First-principles data

Task: estimate the r²SCAN result for Ru on Ti's site in Pb2ZrTiO6 in R3m.
Answer: Bader charge on Ru for defect charge state q = +4 2.40 e, Bader charge on Ru for defect charge state q = +3 2.34 e, Bader charge on Ru for defect charge state q = +2 2.28 e, Bader charge on Ru for defect charge state q = +1 2.18 e, Bader charge on Ru for defect charge state q = 0 1.92 e and Bader charge on Ru for defect charge state q = -1 1.60 e

Q: What does r2SCAN+rVV10 give for the added Ru atom (originally bonded to 3 Ru) carrying 3 CO on Ru(0001) with an adatom (1.57 nm² cell) (remark: a state may be metastable; its electronic state is in doubt)?
A: The Bader partial charge on the ruthenium atom is 0.55 e, the total Bader charge of the ligands is -1.07 e, the outward atomic displacement of Ru is 0.40 angstrom, the bond length from the Ru atom to its nearest bonded surface atom is 2.50 angstrom and the number of bonds anchoring the ruthenium atom to the surface that remain is 3.

Q: What does r2SCAN+rVV10 give for Ru_i in monoclinic As2Te3?
A: The Bader charge on Ru for defect charge state q = +2 is 0.02 e and the Bader charge on Ru for defect charge state q = 0 is -0.03 e.

Q: What does r2SCAN+rVV10 give for Ru_i in wurtzite CdS in P6_3mc?
A: The Bader charge on Ru for defect charge state q = +3 is 0.87 e, the Bader charge on Ru for defect charge state q = +2 is 0.65 e, the Bader charge on Ru for defect charge state q = +1 is 0.37 e and the Bader charge on Ru for defect charge state q = 0 is 0.13 e.

Task: estimate the r²SCAN result for Ru_C in 4H-SiC in P6_3mc (site 2a, first coordination shell 4 × Si, average site–Si distance 1.89 Å).
Answer: Bader charge on Ru for defect charge state q = +3 -0.60 e, Bader charge on Ru for defect charge state q = +2 -1.05 e, Bader charge on Ru for defect charge state q = +1 -1.48 e, Bader charge on Ru for defect charge state q = 0 -2.31 e, Bader charge on Ru for defect charge state q = -1 -2.10 e and Bader charge on Ru for defect charge state q = -2 -2.02 e

Task: estimate the r2SCAN+rVV10 result for Ru_i in orthorhombic GeSe.
Answer: Bader charge on Ru for defect charge state q = +2 0.03 e, Bader charge on Ru for defect charge state q = 0 -0.13 e, Bader charge on Ru for defect charge state q = -1 -0.11 e and Bader charge on Ru for defect charge state q = -2 -0.19 e

Task: estimate the r²SCAN result for Ru_i in monoclinic ZrO2.
Answer: Bader charge on Ru for defect charge state q = +4 1.71 e, Bader charge on Ru for defect charge state q = +3 1.39 e, Bader charge on Ru for defect charge state q = +2 1.05 e, Bader charge on Ru for defect charge state q = +1 0.67 e, Bader charge on Ru for defect charge state q = 0 0.32 e and Bader charge on Ru for defect charge state q = -2 -0.26 e

Task: estimate the r2SCAN+rVV10 result for Ru_i in 2H-WS2 in P6_3/mmc (remark: this charge state isn't settled).
Answer: Bader charge on Ru for defect charge state q = +1 0.56 e and Bader charge on Ru for defect charge state q = 0 0.43 e

Task: estimate the r²SCAN result for Ru_i in c-BN.
Answer: Bader charge on Ru for defect charge state q = +2 0.58 e, Bader charge on Ru for defect charge state q = +1 0.62 e, Bader charge on Ru for defect charge state q = 0 0.64 e, Bader charge on Ru for defect charge state q = -1 0.04 e and Bader charge on Ru for defect charge state q = -2 -0.13 e

Q: What does r²SCAN give for Ru_Sn in rutile SnO2 in P4_2/mnm (remark: this charge state isn't settled)?
A: The Bader charge on Ru for defect charge state q = +2 is 2.30 e.